At the HSE06 ΔSCF level, a Si atom (bonded to 1 F at 1.57 Å and 3 O at 1.60 Å; bonded to the added F; 3.7 Å into the amorphous SiO2 from the interface) at an O dangling bond (backed by one Si) with F in place of the O (charge 0; 3.9 Å into the amorphous SiO2 from the interface) in a stack of SiO2/Si(001) stack (remark: atoms' shifts narrowly missed their lab check; one small model of the interface; the frozen core made Si's shifts 12% too large in test molecules) shows a Si 2p CLS vs. the same atom with the defect absent of 0.66 eV.